Computed values

Task: estimate the r2SCAN result for TiTa<sub>2</sub>NbC<sub>4</sub> (Cmmm) (sheared by +6.75% between the [100] and [001] axes).
Answer: avg. NN distance r<sub>NN</sub> 2.140 Å, minimum distance from Ta to its nearest neighbors 2.146 Å and d<sub>max</sub> from Ta to its first coordination shell 2.296 Å

Q: What does GFN1-xTB (tight binding) give for boron nitride (BN) (P-6m2)?
A: The compression modulus is 125 GPa.
Measurements on BN (cubic, F-43m) find a bulk modulus of 401 GPa (polycrystal, 298 K).

Task: estimate the PW91 result for HgSe<sub>2</sub> (Pa-3) (cell parameters taken from ZnSe<sub>2</sub>).
Answer: calculated band gap 0.00 eV

Task: estimate the PBE result for RuPdSi<sub>2</sub> (Pmn2<sub>1</sub>).
Answer: E<sub>f</sub> -0.61 eV per atom